First-principles data

Crystal  Space group  System  Theory  Remark  Result
(101) face of alpha-cristobalite SiO2 carrying 4.9 hydroxyls per square nanometre as single silanols  -  surface O atom (bonded to H and Si, and to Hf of the adsorbate; donating an H bond to O; level with the adsorbate-free surface's top heavy atom) beside the adsorbed product of the step O-HfCl3* + H2 → O-HfHCl2* + HCl (earlier: HfCl4 binds at O-H and loses Cl as HCl), coverage 0.61 per nm²  HSE06 ΔSCF on r2SCAN+rVV10 geometries  its lab check passed, but had no case like this; the product may have lower forms  EB(O 1s) (adsorbate-free surface E_vac = 0, calibrated to one experimental line) 539.38 eV; O 1s CLS relative to the substrate component 1.43 eV
gas-phase ion-pair formation e⁻ + W(NtBu)2(NMe2)2 → W(NtBu)(NMe2)2⁺ + NtBu⁻ + e⁻  -  -  B2GP-PLYP-D3(BJ)//ωB97X-D3(BJ)  not checked against measurements  0 K thermochemical threshold energy 11.06 eV
low-density amorphous InGaZnO4 (5.24 g/cm³)  -  O atom (bonded to 2 In and 2 Zn; 3.19 Å from the defect) at an O vacancy holding one H (charge -1; as H on metal; the missing O was bonded to 2 In and 2 Zn; nearest metals Zn at 2.1 Å, In at 2.2 Å, In at 2.3 Å, Zn at 2.3 Å and Ga at 3.4 Å)  r2SCAN  such values missed their lab check; a learned potential made the glass; it may ionize in a larger cell; metals trap two of the electrons, and in HSE06 such forms are almost never as stable as charge +1; the sign means little, as η is near 1  nuclear quadrupole coupling constant C_Q of ¹⁷O -1.87 MHz; electric field gradient asymmetry parameter 0.95
amorphous In-Ga-Zn-O (In:Ga:Zn = 1:1:4)  -  O atom (bonded to 1 Ga and 3 Zn; 3.14 Å from the defect) at an O vacancy (charge 0; the missing O was bonded to 1 Ga and 3 Zn; nearest metals Zn at 1.5 Å, Ga at 1.6 Å, Zn at 2.2 Å, Zn at 2.6 Å and Zn at 2.8 Å)  r2SCAN  such values missed their lab check; a learned potential made the glass; includes a lasting rearrangement of the glass  nuclear quadrupole coupling constant C_Q of ¹⁷O 3.03 MHz; electric field gradient asymmetry parameter 0.63
aqueous-phase scission of the silicon–germanium bond in SiH2(GeH3)-GeH3 (a molecular model for SiGe) by HF  -  3 further explicit waters, etchant at 1 mol/L, associative path  LC-ωPBE-D3(BJ)/SMD//B3LYP-D4  this method missed its lab check; ωB97M-V's barriers for Ge and SiGe are far above those from measured etch rates  effective activation Gibbs energy at 25 °C (maximum rise above the lowest preceding minimum, reactants included) 104.0 kJ mol⁻¹; per-bond log10 TST rate (rate in s⁻¹) for 1 M etchant at T = 25 °C -5.4
P63mc GaN containing 1.2×10²¹ cm⁻³ of Be_Ga substitutional defects (2.78% of Ga sites)  -  periodic array of neutral dopants, at the undoped r2SCAN lattice, no spin-orbit coupling  LAK on r2SCAN geometries  the same calculation in HSE06 missed its lab check  Moss–Burstein shift from rigid-band doping of the pure host to the same hole concentration 0.272 eV; optical effective mass m*_opt (undoped host, rigid bands, same hole concentration) 1.46 m0; unscreened plasma frequency ħω_p (rigid-band model of the undoped host, same hole density) 1.07 eV
reaction Ru(acac)2* → Ru(CH3C(O)CC(CH3)O)(acac)* + H* on Ru/Si-terminated CsCl-type RuSi(110)  -  acac: acetylacetonate  r2SCAN+rVV10//rev-vdW-DF2  the same calculation in rev-vdW-DF2 missed its lab check  activation energy from the adsorbed reactant 2.14 eV
ZrCl4 adsorbate on the clean (111) surface of nickel  -  coverage 1.20 per nm², intact  r2SCAN+rVV10  this method missed its lab check  ΔE_ads (negative means binding) -2.58 eV
the Σ3 (44-5)/(-2-27)[1-10] asymmetric tilt grain boundary in fcc Cu  -  -  PBEsol + Landauer transport  the same calculation in r2SCAN missed its lab check  area-specific resistance 0.121 fΩ m²; average probability that an electron coming from the (44-5) grain is reflected 11.0 %; average probability that an electron coming from the (-2-27) grain is reflected 12.8 %; Landauer conductance per unit cross-sectional area 0.9909 ×10¹⁵ S/m²
a 4-layer stack of H-MoTe2 in AbA BcB AbA BcB stacking  -  sites lettered from the bottom, anions in capitals, doped by two symmetric gates, carriers at 300 K, atoms held fixed  LDA  not checked against measurements  fraction of carriers in layer 3 from the bottom at an electron density of 1×10¹³ cm⁻² 0.38; fraction of carriers in layer 4 from the bottom at an electron density of 1×10¹³ cm⁻² 0.15; fraction of carriers in layer 1 from the bottom at an electron density of 3×10¹³ cm⁻² 0.23; fraction of carriers in layer 2 from the bottom at an electron density of 3×10¹³ cm⁻² 0.26; fraction of carriers in layer 3 from the bottom at an electron density of 3×10¹³ cm⁻² 0.34; fraction of carriers in layer 4 from the bottom at an electron density of 3×10¹³ cm⁻² 0.17
Al2O3 in the amorphous state  -  reaction Al-O + H2O → Al-OH + H-O of one molecule with one Al-O bond, at one 1.83 Å bond picked for a low transition state and for a low product, with the attacked Al bonded to 5 O, and the leaving O to 3 Al at angles of 118° and 148° to the bond  PBE0-D3(BJ) on r2SCAN+rVV10 geometries  a learned potential made the glass  computed Eg (Γ point, unreacted cell without the molecule) 6.23 eV; computed cell bandgap at the Γ point with the molecule adjacent, prior to reaction 6.41 eV; computed transition-state band gap at Γ 6.40 eV; computed HOMO–LUMO gap of the product cell at Γ 6.40 eV
hydrogen-passivated Si(111) surface with one H per outermost Si atom  -  surface Si atom (bonded to 3 Si, and to Mo of the adsorbate; level with the adsorbate-free surface's top heavy atom) beside the adsorbed product of the step Si-H* + MoO2Cl2 → Si-MoO2Cl* + HCl, coverage 0.87 per nm²  r2SCAN on r2SCAN+rVV10 geometries  the product may have lower forms  Bader charge on Si in the ground state -0.11 e; q_Bader(Si) with the core hole (hole charge included) -1.36 e
gaseous IrCl2(NH2)⁻  -  doublet, anion of: amidodichloroiridium  ωB97X-D3(BJ)  -  zero-point vibrational energy 0.754 eV; lowest harmonic frequency 109 cm-1; highest harmonic vibrational frequency 3650 cm-1
wurtzite ZnO  P63mc  In on Zn's site next to Sn on Zn's site, charge +1, atom: In with 4 O at 2.07 to 2.12 Å, part of the defect  r2SCAN ΔSCF  such values missed their lab check, which had only other elements; less sure, as charge may have moved towards the hole  In 3d BE shift referenced to the indium-on-zinc defect with charge +1 -0.41 eV; final-state contribution to the In 3d core-level shift relative to In on the Zn site in charge state +1 -0.38 eV
the aqueous conversion of [Co(C2H4O7P2)(H2O)4]²⁻ (octahedral, quartet, ligand bound by 2 phosphoryl O, protonated at alcohol O) to [Co(C2H5O7P2)(OH)(H2O)]²⁻ (tetrahedral, quartet, ligand bound by 2 phosphoryl O, protonated at alcohol O and phosphoryl O)  -  balanced by liquid water; ligand, in any protonation state: 1-hydroxyethane-1,1-diphosphonate  PBE0-D3(BJ)/SMD//B3LYP-D4 with no outer waters  not checked against measurements  Gibbs energy change under standard-state conditions at 25 °C 0.3 kJ mol⁻¹
the reaction Ni(tmeda)* → Ni* + tmeda* on Ni/Si-terminated NiSi(111)  -  tmeda: tetramethylethylenediamine  r2SCAN+rVV10//rev-vdW-DF2  the same calculation in rev-vdW-DF2 missed its lab check  activation energy from the adsorbed reactant 1.09 eV
wurtzite AlN  No. 186  As_Al, charge +1, spin 1/2, about Cs symmetry, nucleus: Al with 4 N at 1.88 to 1.90 Å, 7.71 Å from the atom with the most spin, mean of 2 alike  PBEsol on HSE06 geometries  this charge is never the stable one; rough, as it's sensitive to the k-mesh; the isotropic part lacks core polarization  isotropic component of the aluminum-27 hyperfine interaction 7.97 MHz; ²⁷Al dipolar hyperfine coupling b (A∥ = a_iso + 2b) 0.31 MHz
Ru(0001)-p(2×2)-O (θ = 1/4, hcp sites)  -  O atom (bonded to H and C; donating an H bond to O) of intact adsorbed EtCOOH, coverage 0.99 per nm²  r2SCAN+rVV10  -  bond distance R(O–H) 1.00 Å; bond distance R(O–C) 1.31 Å; hydrogen-bond distance from the donated H to the O acceptor 1.63 Å; height above the topmost non-hydrogen atom of the adsorbate-free surface 2.2 Å
HfO2  No. 29  As_Hf  r2SCAN with HSE06 band edges  such peaks were too low in GaN; this method missed its lab check on levels  emission peak energy for radiative electron capture in charge state +1 1.24 eV
inward diffusion of C at the Si-terminated PtSi(011) surface  -  axes b < a < c, 1.3 C atoms/nm², from its most stable site up to 2.37 Å deep to that 2.37 to 4.73 Å deep  rev-vdW-DF2  not checked against measurements; a host atom moved far off its site  ZPE-uncorrected overall barrier 0.93 eV; zero-point energy (ZPE) contribution to the activation barrier -0.04 eV; kinetic prefactor (300 °C) 9.2e+12 s⁻¹
Si(OEt)4 adsorbed on bare cubic TaN(100), distorted  -  coverage 0.65 per nm², intact  r2SCAN+rVV10  the thin slab distorts; the surface is metastable, as it has a lower form  q_ads (Bader, net) -0.04 e; adsorbate-induced work function change -0.87 eV
CF3CFI⁻ formation by electron attachment to gas-phase C2F5I with loss of a neutral fluorine atom  -  parent molecule: pentafluoroiodoethane  B2GP-PLYP-D3(BJ)//ωB97X-D3(BJ)  not checked against measurements  0 K thermochemical threshold energy 2.58 eV
B-Nb2O5  C2/c  W on Nb's site  HSE06  a lower state may be missing; a charge may not be stable; a further charge may be stable  q_min (lowest stable charge state) -1 e
transfer of one H atom from adsorbed Cp to the Si-terminated TaSi2(10-12) surface to leave adsorbed cyclo[CCHCHCHCH]  -  -  harmonic transition-state theory on optB88-vdW//rev-vdW-DF2  the same calculation in rev-vdW-DF2 missed its lab check on barriers  log10 of the forward rate constant in s⁻¹ at 200 °C 4.4; log10 of the forward rate constant in s⁻¹ at 300 °C 6.0; log10 of the forward rate constant in s⁻¹ at 400 °C 7.2; log10 of the site-normalized backward rate constant in s⁻¹ at unit coverages, 300 °C 3.3
free-standing (010) slab of polar orthorhombic (Pca21) ZrO2 with 6 cation layers  -  polar axis c, with 1 × (O added as a peroxide) on each face per 27 Å² cell  PBEsol on r2SCAN+rVV10 geometries  not checked against measurements  E_surf (mean of both faces, relative to the crystal and free O2 at 0 K) 1.8 J/m²; formation energy relative to monoclinic P21/c bulk and gas-phase O2 at 0 K 548.3 meV per cation; relative energy of the parent bulk polymorph, referenced to bulk monoclinic P21/c 52.3 meV per cation; ΔE_rxn for bare film + O2 → surface peroxide, per O added (negative if exothermic) 0.116 eV; unsigned vacuum potential jump ΔV_vac between opposite faces 0.00 eV
the gas-phase dissociative electron attachment e⁻ + Ni(CO)2(N2) → Ni(CO)2⁻ + N2  -  -  ωB97M-V//ωB97X-D3(BJ)  not checked against measurements; the double hybrid and the other functionals disagree  0 K thermochemical threshold energy 0.04 eV
surface Si vacancy on Si-terminated Pt2Si(001) (I4/mmm phase)  -  ideal cut, lowest-energy termination  PBEsol  the same calculation in r2SCAN missed its lab check on pure metals' adatoms; this ideal face wouldn't be stable in equilibrium  migration activation energy 1.38 eV
MoNBr* dissociation to MoN* and Br* on the Mo/N termination of β-Mo2N(001)  -  -  RPBE//rev-vdW-DF2  the saddle has no imaginary mode on a rigid slab  activation energy from the adsorbed reactant 0.96 eV
wurtzite GaN  -  (Al_Ga + H_i) complex, charge +1, Cs symmetry, local vibrational mode: the 2nd highest of 6  RPBE at r2SCAN's lattice  may lie within the host's longitudinal optical band  harm. freq. 744 cm-1
RhSi  P213  interstitial Si, Si-Si dumbbell on Si's site, lowest such form found  r2SCAN  -  Ω_rel (supercell size: 128 sites) 20.5 Å³
the sublimation 1/2 Al2(C7H10F6NO2)2(Me)4(s) → AlC9F6H16NO2(g) (C7H10F6NO2 has SMILES COCCNCC([O-])(C(F)(F)F)C(F)(F)F)  -  molecular crystal, space group P21/c, 2 formula units per primitive cell, hypothetical packing copied from the In analogue  rev-vdW-DF2  this method missed its lab check on differences between like compounds; probably too high, as the crystal has no thermal expansion or disorder  sublimation entropy ΔS_sub at 298 K and 1 bar 254 J/(mol K)
amorphous In-Ga-Zn-O (In:Ga:Zn = 1:3:2)  -  O atom (neighbours Zn at 1.96 Å (which has 5 O), Zn at 2.05 Å (5 O), Zn at 2.05 Å (5 O), In at 2.11 Å (6 O)), defect-free, quenched sample 3, 1 eV broadening, energy scale calibrated to ZnO's measured peak  LAK with a full core hole on r2SCAN geometries  not checked against measurements; a learned potential made the glass  maximum cross-section σ_max of the 1st of 3 O K-edge absorption peaks 1.08 Mb; oxygen K-edge photoabsorption cross section at peak 2 of 3 0.57 Mb; O K-edge NEXAFS cross section at the 3rd of 3 maxima 0.75 Mb